DFT results

(101) surface of α-cristobalite SiO2 with 4.9 NH2 groups per nm², band of the Si-N stretch of NH bonded to Hf and Si (mixed with the motion of the slab's own bonds; bend of NH bonded to Hf and Si; one mode per cell) at the reacting site after the step N-H* + Hf(NEtMe)4 → N-Hf(NEtMe)3* + HNEtMe, lateral cell size 1.6 nm² by PBEsol (remark: such values missed their lab check in r2SCAN+rVV10; one of several forms of this termination; the product may have lower forms) -> harmonic normal-mode frequency 911 cm-1
β-Si3N4(0001) covered with NH2 (6.0 nm⁻²) and NH (6.0 nm⁻²), band of the antisymmetric N-H stretch of weakly hydrogen-bonded NH2 bonded to Hf and Si (one mode per cell) at the reacting site after the step N-H* + Hf(OMe)4 → N-Hf(OMe)3* + MeOH, lateral cell size 1.5 nm² by PBEsol (remark: such values missed their lab check in r2SCAN+rVV10; the product may have lower forms) -> harmonic normal-mode frequency 3503 cm-1
H-saturated Si(100)-2×1 (two H per dimer, one on each Si), band of the wag of CH2 bonded to C and Si (mixed with the rock of CH3 bonded to C; one mode per cell) at the reacting site after the step Si-H* + Si(nPr)Cl3 → Si-Si(nPr)Cl2* + HCl, lateral cell size 1.2 nm² by PBEsol (remark: the product may have lower forms) -> harmonic normal-mode frequency 1155 cm-1
wurtzite GaN in P63mc, H interstitial defect neighboring a Fe-on-Ga substitution, charge +1, C3v symmetry, local vibrational mode: the 3rd highest of 3, mostly of atoms other than the defect's H, in a phonon gap by RPBE at r2SCAN's lattice (remark: its lab check passed, but had no case like this) -> mode frequency (harmonic) 469 cm-1
baddeleyite-type HfO2, Si-on-Hf substitution neighboring a C-on-O substitution, charge +2, at a 3-fold site of O, C1 symmetry, local vibrational mode: the highest of 2 by RPBE at r2SCAN's lattice (remark: its lab check passed, but had no case like this) -> mode frequency (harmonic) 1020 cm-1
InGaZnO4 in P2/m, H interstitial defect neighboring a N-on-O substitution, Ga and Zn ordered in rows, charge 0, Cs symmetry, local vibrational mode: the highest of 3, mainly a stretch of N-H by PBEsol at r2SCAN's lattice -> mode frequency (harmonic) 3356 cm-1
(10-10) surface of AlN with one NH2 group bonded to each outermost aluminum and one hydrogen atom to each outermost nitrogen, band of the bend of NH bonded to Al and Hf (the lower in wavenumber of 2 such; one mode per cell) at the reacting site after the step N-H* + HfCl4 → N-HfCl3* + HCl, lateral cell size 0.9 nm² by rev-vdW-DF2 (remark: the product may have lower forms) -> harmonic normal-mode frequency 768 cm-1
corundum (Al2O3), H interstitial defect neighboring a F-on-O substitution, charge 0, C1 symmetry, local vibrational mode: the 3rd highest of 3 by r2SCAN -> mode frequency (harmonic) 1037 cm-1, harmonic mode frequency ω (80-site supercell, Brillouin zone sampled at one point) 1040 cm-1, harmonic LVM frequency (one oxygen close to the defect as ¹⁸O instead of ¹⁶O) 1033 cm-1
gaseous RhF(OH), name: fluoro(hydroxo)rhodium by ωB97X-D3(BJ) -> harmonic vibrational frequency of mode 1 of 6 (ascending order) 142 cm-1, harmonic vibrational frequency of mode 2 of 6 (ascending order) 166 cm-1, harmonic vibrational frequency of mode 3 of 6 (ascending order) 520 cm-1, harmonic vibrational frequency of mode 4 of 6 (ascending order) 620 cm-1, harmonic vibrational frequency of mode 5 of 6 (ascending order) 705 cm-1, harmonic vibrational frequency of mode 6 of 6 (ascending order) 3914 cm-1
otherwise hydrogen-covered germanium (110) face, band of the Ge-H stretch of GeH bonded to three Ge (2 modes per cell) at the reacting site after the step GeH4(g) → GeH3* + H* (at two bonded surface atoms (bare Ge and bare Ge)), lateral cell size 1.4 nm² by rev-vdW-DF2 (remark: the product may have lower forms) -> intensity-weighted centroid of the harmonic frequencies 1950 cm-1
2H-MoS2 in P63/mmc, S vacancy neighboring an O-on-S substitution, 2H polytype, at the measured lattice, charge 0, C3v symmetry, local vibrational mode: the highest of 2 by RPBE -> mode frequency (harmonic) 561 cm-1
4H-SiC, N interstitial defect neighboring a native C interstitial, 4H polytype, charge +1, Cs symmetry, local vibrational mode: the 2nd highest of 5 by PBEsol at r2SCAN's lattice -> mode frequency (harmonic) 1359 cm-1
HfZrO4 in Pc, H interstitial defect neighboring a Sr-on-Hf substitution, polar orthorhombic phase, Hf and Zr in alternate (001) planes, charge -3, C1 symmetry, local vibrational mode: the 2nd highest of 3 by HSE06 at r2SCAN's lattice -> mode frequency (harmonic) 1252 cm-1
bare (0001)-oriented Ru, band of the C-H stretch of CH3 bonded to N (the lower in wavenumber of 2 such; 2 modes per cell) at the reacting site before the step NMe2* + H* → HNMe2 (earlier: HNMe2 dissociates at a bond to H), lateral cell size 1.0 nm² by rev-vdW-DF2 (remark: such values missed their lab check in r2SCAN+rVV10) -> intensity-weighted centroid of the harmonic frequencies 2713 cm-1
hydroxylated MgO(111), with 13.1 bridging OH per nm², band of the O-H stretch of OH bonded to three Mg (6 modes per cell) at the reacting site before the step O-H* + HfCl4 → O-HfCl3* + HCl, 0.9 nm² cell by PBEsol (remark: such values missed their lab check in r2SCAN+rVV10) -> intensity-weighted centroid of the harmonic frequencies 3822 cm-1
monoclinic ZrO2, H interstitial defect neighboring an Al-on-Zr substitution, charge -2, C1 symmetry, local vibrational mode: the 3rd highest of 3 by r2SCAN -> mode frequency (harmonic) 957 cm-1, harmonic mode frequency ω (72-site supercell, Brillouin zone sampled at one point) 961 cm-1, harmonic wavenumber after ¹⁶O → ¹⁸O isotopic substitution of one oxygen atom 2.33 Å from the defect's hydrogen 952 cm-1